Computed values

Q: What does r2SCAN+U shifted to the HSE06 gap give for Ba$_{2}$VOF$_{6}$ (Cc)?
A: The refractive index at 589 nm (perpendicular to the bc plane) is 1.59, the refractive index at 589 nm (along b) is 1.60 and the refractive index at 589 nm (along c) is 1.76.